Simulation summary

VASP (PBE) run on NV⁻ in 3C-SiC (cap: Ge) at strain ε = (−1, −1, +0.5)% finished: zero-field splitting D = 1811 MHz, contact coupling a of ¹³C at C1 = 45.3 MHz, dipolar coupling b of ¹³C at C1 = 22.7 MHz
VASP (HSE06) run on NV⁻ center in diamond with three Si atoms at cap sites finished: zero-field splitting D = 2927 MHz, rhombic splitting E = 1.79 MHz, contact coupling a of ¹³C at C1 = 102 MHz, dipolar coupling b of ¹³C at C1 = 28.2 MHz